Computed values

r2SCAN+rVV10 predicts that a short-circuited Ru(0001)/Hf₀.₅Zr₀.₅O₂(111)/Ru(0001) capacitor with a polar Pca2_1 film (6 cation planes thick, ordered alloy, hcp Ru strained to fit the film, abrupt single-domain model, polarization counted from cubic fluorite, with Sn in place of all the outermost cations at its top interface) (remark: not checked against measurements) has a Φ_Bn(P↑) − Φ_Bn(P↓), averaged over both interfaces of -0.32 eV, an energy difference between polarization states (up minus down) of -0.37 J/m2 and a top-electrode bias that makes the up and down polarization states degenerate, to first order of 0.61 V. r2SCAN+rVV10 predicts that a short-circuited Ru(0001)/HfO₂(111)/Ru(0001) capacitor with a polar Pca2_1 film (6 cation planes thick, hcp Ru strained to fit the film, abrupt single-domain model, polarization counted from cubic fluorite, with 1/2 O removed and 1/2 F added for each outermost cation at its top interface) (remark: not checked against measurements) has a Φ_Bn(P↑) − Φ_Bn(P↓), averaged over both interfaces of 0.03 eV, an energy difference between polarization states (up minus down) of -0.06 J/m2 and a top-electrode bias that makes the up and down polarization states degenerate, to first order of 0.08 V. r2SCAN+rVV10 gives (001)-oriented polar orthorhombic Hf₀.₅Zr₀.₅O₂ (space group Pca2_1) between short-circuited titanium-terminated TiN(111) electrodes (8 cation planes thick, ordered alloy, rock-salt TiN strained to fit the film, abrupt single-domain model, polarization counted from cubic fluorite, with 1/2 O added and 1/2 H added for each outermost cation at its top interface) (remark: not checked against measurements) a Φ_Bn(P↑) − Φ_Bn(P↓), averaged over both interfaces of 0.42 eV, an energy difference between polarization states (up minus down) of -0.19 J/m2 and a top-electrode bias that makes the up and down polarization states degenerate, to first order of 0.18 V. TASK on r2SCAN+rVV10 geometries predicts that the short-circuited Pt/o-Hf₀.₅Zr₀.₅O₂/Pt heterostructure (polar Pca2_1 phase, all layers (111)-oriented) (6 cation planes thick, ordered alloy, fcc Pt strained to fit the film, abrupt single-domain model, polarization counted from cubic fluorite, with 1/2 O added for each outermost cation at its top interface) (remark: not checked against measurements; an electrode reconstructed) has a Φ_Bn(P↑) − Φ_Bn(P↓), averaged over both interfaces of 0.36 eV. LDA on r2SCAN+rVV10 geometries predicts that a shorted capacitor of wurtzite Al0.67Sc0.33N (0001) between Pt(111) electrodes (8 cation planes thick, ordered alloy with zigzag chains of the rarer cation, fcc Pt strained to fit the film, abrupt single-domain model, with Ti in place of the metal of the electrode's first plane at its top interface) (remark: not checked against measurements; an electrode reconstructed) has a Φ_Bn(P↑) − Φ_Bn(P↓), averaged over both interfaces of -0.18 eV and an energy difference between polarization states (up minus down) of 2.89 J/m2. TASK on r2SCAN+rVV10 geometries gives a shorted capacitor of polar (Pca21) Hf0.5Zr0.5O2 (111) between Ir(111) electrodes (6 cation planes thick, ordered alloy, fcc Ir strained to fit the film, abrupt single-domain model, polarization counted from cubic fluorite, with 1/2 H added for each outermost cation at its top interface) (remark: not checked against measurements) a Φ_Bn(P↑) − Φ_Bn(P↓), averaged over both interfaces of -0.21 eV.